gas-phase reaction ZnCl2(OMe2) → ZnCl2 + Me2O by a collision-limit estimate on PBE0-D3(BJ) (remark: not checked against measurements) → log10 of an upper bound on the high-pressure rate constant in s⁻¹ (200 °C) 9.6, log10 of an upper bound on the high-pressure rate constant in s⁻¹ (300 °C) 10.9, log10 of an upper bound on the high-pressure rate constant in s⁻¹ (400 °C) 11.8